Computed values

Compound	Space group	Case	Functional	Computed bandgap [eV]
TiAu2	I4/mmm, No. 139	(101) face, 15.8 Å thick	HISS	0.00
Sr5Pb3O8	Imm2	-	evGW0@PBEsol	2.20